PBEsol predicts that the band of the O-H stretch of hydrogen-bonded OH bonded to Si (one mode per cell) at the reacting site after the step O-Hf(OMe)3* → O-HfH(OMe)2* + H2C=O (earlier: Hf(OMe)4 monomer binds at O-H and loses OMe as MeOH) on α-cristobalite SiO2(101) with 4.9 single silanols per nm² (1.6 nm² cell) (remark: not checked against measurements; another conformer than in r2SCAN+rVV10; the product may have lower forms) has an infrared band strength per cell for out-of-plane polarisation of 320 km/mol. rev-vdW-DF2 predicts that the band of the Si-H stretch of SiH bonded to Ge and two Si (one mode per cell) at the reacting site after the step SiH3Cl(g) → SiH2Cl* + H* (at the two atoms of one dimer (bare Si and bare Ge)) on adsorbate-free Si(001)-(2x1) (2.4 nm² per periodic cell) (remark: not checked against measurements; the product may have lower forms) has an infrared band strength per cell for out-of-plane polarisation of 9.6 km/mol.